r2SCAN predicts that an Y atom occupying a Zr lattice site complexed with a Mg atom occupying a Hf lattice site (Y_Zr–Mg_Hf) in HZO (HfZrO4) in Pc (-1 charge state, polar o-phase, Hf and Zr ordered on alternate (001) planes) (remark: such values missed their lab check) has an initial-state ΔBE(O 1s) vs. defect-free crystal (single atom at r = 3.1 Å from defect center) of -0.47 eV, an initial-state ΔBE(O 1s) vs. defect-free crystal (single atom at r = 3.3 Å from defect center) of -0.57 eV, an initial-state ΔBE(O 1s) vs. defect-free crystal (single atom at r = 3.4 Å from defect center) of -0.35 eV, an initial-state ΔBE(O 1s) vs. defect-free crystal (single atom at r = 3.6 Å from defect center) of -0.04 eV, an initial-state ΔBE(O 1s) vs. defect-free crystal (single atom at r = 3.7 Å from defect center) of -0.24 eV and an initial-state ΔBE(O 1s) vs. defect-free crystal (single atom at r = 3.8 Å from defect center) of -0.41 eV.

r2SCAN gives a Zn atom occupying an Al lattice site complexed with a F atom occupying an O lattice site (Zn_Al–F_O) in α-alumina in R-3c (q = -2) (remark: such values missed their lab check) an initial-state O 1s core-level binding-energy shift relative to the perfect crystal (single atom 2.9 Å from the defect center, highest value among 3 inequivalent sites at that distance) of -0.42 eV, an oxygen 1s initial-state core-level shift (CLS) in binding energy with respect to the pristine crystal, for the one atom with the lower value among 2 inequivalent types 3.0 Å from the center of the defect of -1.08 eV, an initial-state O 1s core-level binding energy shift relative to the pristine crystal for an atom 3.0 Å from the defect center (higher value of 2 inequivalent site types at that distance) of -0.54 eV, an initial-state ΔBE(O 1s) vs. defect-free crystal (single atom at r = 3.1 Å from defect center) of -0.84 eV and an initial-state ΔBE(O 1s) vs. defect-free crystal (single atom at r = 3.6 Å from defect center) of -1.78 eV.

r2SCAN gives Hf on Ga's site next to a vacancy of Ga in β-Ga2O3 in C2/m (charge -2, on the Ga site with 4 O at 1.84 to 1.87 Å) (remark: such values missed their lab check) an initial-state O 1s BE shift vs. the perfect crystal (avg. of 2 atoms, 2.0 Å from defect center) of -1.11 eV, an initial-state O 1s BE shift vs. the perfect crystal (avg. of 4 atoms, 2.1 Å from defect center) of -1.02 eV and an initial-state O 1s BE shift vs. the perfect crystal (avg. of 2 atoms, 3.8 Å from defect center) of -1.96 eV.

r2SCAN predicts that an Y atom occupying a Ge lattice site complexed with a P atom occupying a Ge lattice site (Y_Ge–P_Ge) in hexagonal germanium dioxide (q = 0) (remark: such values missed their lab check) has an initial-state ΔBE(O 1s) vs. defect-free crystal (single atom at r = 4.7 Å from defect center) of 0.19 eV, an initial-state ΔBE(Ge 2p) vs. defect-free crystal (single atom at r = 4.7 Å from defect center) of 0.45 eV and an initial-state ΔBE(O 1s) vs. defect-free crystal (single atom at r = 5.0 Å from defect center) of 0.06 eV.

r2SCAN gives F at an interstitial site complexed with an Y atom occupying a Hf lattice site (F_i–Y_Hf) in monoclinic hafnium oxide (q = -2) (remark: such values missed their lab check) an initial-state ΔBE(O 1s) vs. defect-free crystal (single atom at r = 3.1 Å from defect center) of -0.42 eV, an oxygen 1s initial-state core-level shift (CLS) in binding energy with respect to the pristine crystal, for the one atom with the lower value among 2 inequivalent types 3.3 Å from the center of the defect of -0.57 eV, an initial-state O 1s core-level binding energy shift relative to the pristine crystal for an atom 3.3 Å from the defect center (higher value of 2 inequivalent site types at that distance) of -0.49 eV, an initial-state ΔBE(O 1s) vs. defect-free crystal (single atom at r = 3.5 Å from defect center) of -0.64 eV and an initial-state ΔBE(O 1s) vs. defect-free crystal (single atom at r = 3.6 Å from defect center) of -0.53 eV.

r2SCAN gives Ag on Zn's site next to Al on Zn's site in wurtzite ZnO in P63mc (charge 0) (remark: such values missed their lab check) an initial-state ΔBE(O 1s) vs. defect-free crystal (single atom at r = 1.2 Å from defect center) of -0.20 eV, an initial-state ΔBE(O 1s) vs. defect-free crystal (single atom at r = 2.4 Å from defect center) of 0.43 eV, an initial-state ΔBE(O 1s) vs. defect-free crystal (single atom at r = 2.5 Å from defect center) of 0.42 eV, an oxygen 1s initial-state core-level shift (CLS) in binding energy with respect to the pristine crystal, for the one atom with the lower value among 2 inequivalent types 2.8 Å from the center of the defect of -0.58 eV, an initial-state O 1s core-level binding energy shift relative to the pristine crystal for an atom 2.8 Å from the defect center (higher value of 2 inequivalent site types at that distance) of -0.49 eV and an initial-state ΔBE(O 1s) vs. defect-free crystal (single atom at r = 3.3 Å from defect center) of 0.37 eV.